compound  system  functional  minimum Cr–O(phosphoryl) Wiberg bond order  largest Cr–O(phosphoryl) Wiberg bond index of the ligand  lowest Cr–H2O bond order (Wiberg)  greatest Cr–O_w Wiberg index among the water ligands
aqueous [Cr(H2PO4)2(H2O)4]⁺  octahedral, quartet, ligand bound by 2 phosphoryl O, protonated at phosphoryl O ×4; ligand, in any protonation state: phosphate  ωB97M-V/SMD//B3LYP-D4 with no outer waters  0.46  0.47  0.32  0.35